Computed values

[HSE] diamond cubic Si in Fd3̄m, nearest-neighbor C_Si–V_Si pair, charge +1, spin 1/2, about C3v symmetry, nucleus: Si with 3 Si at 2.34 to 2.37 Å, 4.34 Å from the atom with the most spin, mean of 3 alike (remark: sensitive to the k-mesh; rough, as it's sensitive to the k-mesh; the isotropic part lacks core polarization): isotropic part of the ²⁹Si hyperfine tensor = -4.08 MHz, silicon-29 dipolar hyperfine coupling constant (A∥ − A_iso)/2 = -1.24 MHz